DFT results

a restructured bare (001) surface of monoclinic ZrO2 following uptake of 11.2 HCl per nm² (in-plane supercell area: 1.07 nm2) was studied in r2SCAN+rVV10 (remark: a rebuilt layer, which a real surface needn't reach; from a provisional projection), where its mean Cl-Zr ICOHP (added Cl bonded to 1 Zr) equals -4.31 eV and its mean Cl-Zr bond order ICOBI (added Cl bonded to 1 Zr) equals 0.77.